Simulation summary

ZrAgRbTeS2 in P21/m, monoclinic, (21-1) slab by DFT-r2SCAN => E_vac − E_VBM 4.34 eV
copper germanium sulfide (Cu2GeS3) in Imm2, orthorhombic by DFT-r2SCAN => modulus of rigidity 36 GPa, Young's modulus 94 GPa